bare RuAl(110), F atom (in F3S; bonded to S; one of 3 alike) of reacted SF6 (split into F3S (on Ru), 2 × F (on Al and Ru) and F (on Al)), coverage 1.00 per nm²; r2SCAN+rVV10 (remark: other products may be lower); F-S bond distance: 1.59 Å; vertical offset Δz from the highest non-H atom of the pre-adsorption surface: 3.2 Å
α-cristobalite SiO2(101) surface with 4.9 single silanol groups per nm², C atom (in a molecule with no bond to the surface; bonded to 2 H and 2 C; one of 2 alike) of intact adsorbed trimethyl(pyrrolidino)silane, coverage 0.61 per nm²; r2SCAN ΔSCF on r2SCAN+rVV10 geometries (remark: its lab check passed, but had no case like this); C 1s XPS binding energy referred to the vacuum level of the surface before adsorption and calibrated to a single measured peak: 290.38 eV
isolated C⁰–Cr⁰ atom pair, lowest electronic state found, head-on collision, by centre-of-mass energy; scalar-relativistic LDA (remark: not checked against measurements); internuclear separation at closest approach for E = 1000 eV: 0.3297 Å; internuclear separation at closest approach for E = 3000 eV: 0.203 Å
t-Hf0.5Zr0.5O2 (100) slab in vacuum (P42/nmc, 8 cation layers), indexed on a 3.6 × 3.6 × 5.2 Å cell, Hf and Zr in alternate planes, with 2 × (O replaced by 2 F) on each face per 37 Å² cell; r2SCAN+rVV10 (remark: not checked against measurements; it may have no barrier to the lower form; only metastable); in-plane surface stress τ in the direction of the 5.18 Å cell vector (positive in tension): -0.45 N/m; transverse surface stress (90° to the 5.18 Å cell axis, tensile > 0): 0.46 N/m; magnitude of the surface stress fxy (x along the 5.18 Å cell edge): 0.01 N/m
the gas-phase reaction CH3CH2NHCH3 → CH3NH2 + C2H4; rev-vdW-DF2//PBE0-D3(BJ) (remark: not checked against measurements); ΔHr(T = 298 K): 81.6 kJ mol⁻¹
gas-phase dissociation SiBr(OMe)3 → Si(OMe)3 + Br; ωB97M-V//ωB97X-D3(BJ) (remark: not checked against measurements); ΔE_diss(0 K): 4.45 eV
TiN [Fm-3m], free-standing 0.45 nm thick (110) film, 3 atomic layers; r²SCAN (remark: this method missed its lab check on elements' work functions); electron work function: 3.09 eV
diamond cubic Si [Fd-3m], interstitial C next to interstitial H, charge +1, atom: C with 1 H at 1.10 Å and 3 Si at 1.80 to 1.92 Å, part of the defect; HSE06 ΔSCF on r2SCAN geometries (remark: such values missed their lab check; one k-point can split like atoms by about 0.3 eV); C 1s XPS chemical shift vs. C on the Si site (q = 0): -0.49 eV
amorphous InGaZnO4, O atom (bonded to 1 In, 1 Ga and 1 Zn; 3.24 Å from the defect) at an O vacancy holding one H (charge -1; as H on metal; the missing O was bonded to 2 Ga and 1 Zn; nearest metals Ga at 1.9 Å, Zn at 2.5 Å, Ga at 2.9 Å, Ga at 3.1 Å and In at 3.6 Å); HSE06 on r2SCAN geometries (remark: such values missed their lab check; a learned potential made the glass; metals trap two of the electrons, and in HSE06 such forms are almost never as stable as charge +1; includes a lasting rearrangement of the glass); ¹⁷O quadrupole coupling C_Q (eQV_zz/h): 6.33 MHz
H loss from CH3CHCH2* to give CH3CCH2* and H* on the N-terminated (10-11) facet of epsilon-TaN; rev-vdW-DF2 (remark: this method missed its lab check); reaction barrier measured from the adsorbed reactant: 0.82 eV; saddle-point energy with respect to the gaseous reactant: -1.26 eV
reaction Cu(dmap)2* → Cu(CH3N(CH3)CH2C(CH3)O)(dmap)* + H* on Al-terminated θ-CuAl2(001) precovered with 3.8 CH3 per nm², 1.83 nm² cell, dmap: 1-dimethylamino-2-propoxide; rev-vdW-DF2 (remark: this method missed its lab check on clean surfaces' barriers; the surface itself rearranges; the layer rearranges into a higher form than its reference, and a lower one may exist; the barrier may be too high, as the path starts above the reactants' lowest state; the search may have missed a lower arrangement of the layer); reaction barrier measured from the adsorbed reactant: 1.68 eV
periodic (101) heterostructure of rutile-structured TiO2 and ZrO2, 2 and 1 cation planes in turn, stress-free, space group P21/c; HSE06 on r2SCAN+rVV10 geometries (remark: not checked against measurements; the rutile cell can't hold a distortion that may lower it); calculated band-gap energy: 3.8 eV
NiAs-type PtSb, r2SCAN structure; r²SCAN; a-axis ρ₀λ figure of merit in the constant-mean-free-path approximation: 10.7 ×10⁻¹⁶ Ω m²; c-axis ρ₀λ figure of merit in the constant-mean-free-path approximation: 11.0 ×10⁻¹⁶ Ω m²; resistivity × mean free path (constant MFP, based on direction-averaged conductivity): 10.8 ×10⁻¹⁶ Ω m²
tetragonal Zr3Cu4Si6 [I4/mmm, no. 139], r2SCAN structure; PBEsol + Boltzmann transport with a constant mean free path (remark: the same calculation in r2SCAN missed its lab check; so anisotropic that a polycrystal's value can lie far from the mean); Hall carrier density at 295 K from the absolute value of the average Hall coefficient: 3.11 ×10²² cm⁻³; Hall mobility per nm of mean free path at 295 K: 0.836 cm2/V·s
the gas-phase ligand exchange CuI + SiH2Cl2 → CuCl + SiH2ClI; PBE0-D3(BJ)//ωB97X-D3(BJ) (remark: not checked against measurements; the saddle lies below the separated products); enthalpy of the singlet transition state relative to the separated reactants at 298 K: 6.4 kJ mol⁻¹
IrCl2 adsorbed on Si-terminated IrSi(011) (axes b < a < c); RPBE//rev-vdW-DF2 (remark: the same calculation in rev-vdW-DF2 missed its lab check); formation energy, ΔE_form, using solid Ir, HCl gas and H2 gas as references: -0.45 eV